{"compound": "amorphous InGaZnO4 cooled from the melt at 3 K/ps", "system": "O atom (bonded to 1 In and 3 Zn; to 1 In and 2 Zn without the defect; 2.68 Å from the defect) at interstitial H (charge -1; as H on metal; nearest metals Ga at 1.6 Å, In at 2.1 Å, Zn at 2.6 Å, Zn at 3.2 Å and Zn at 3.3 Å)", "method": "LAK on r²SCAN geometries", "remark": "such values missed their lab check; a learned potential made the glass; usually not the lowest form at this charge; includes a lasting rearrangement of the glass", "¹⁷O quadrupolar coupling constant C_Q [MHz]": 4.04}